First-principles data

When KNb2Cl11 (space group P-1) is calculated with HSE06, the theoretical E_g (direct) is 3.18 eV and the theoretical electronic band gap E_g with SOC included is 3.17 eV.

When Pd(PO4)(OH) (space group P-1) is calculated with HSE06, the theoretical E_g (direct) is 2.43 eV and the theoretical electronic band gap E_g with SOC included is 2.43 eV.

We ran HSE06 on CsBaPdO3 (space group C2/m) and found that its theoretical E_g (direct) is 0.96 eV.

We ran HSE06 on BaSI (space group C2/m) and found that its theoretical E_g (direct) is 2.66 eV, its theoretical electronic band gap E_g with SOC included is 2.26 eV and its theoretical minimum direct band gap with spin-orbit coupling is 2.66 eV.

When YTaS4 (space group C2/c) is calculated with HSE06, the theoretical E_g (direct) is 2.35 eV, the theoretical electronic band gap E_g with SOC included is 2.34 eV and the theoretical minimum direct band gap with spin-orbit coupling is 2.35 eV.

We ran r²SCAN on Ca4NF5 (space group Immm) and found that its theoretical E_g (direct) is 2.77 eV.

When pyrochlore Ca2Ir2O7 is calculated with HSE06, the theoretical E_g (direct) is 0.29 eV.

When K2Np3O8(SeO3)2 (space group P-1) is calculated with HSE06, the theoretical E_g (direct) is 3.37 eV.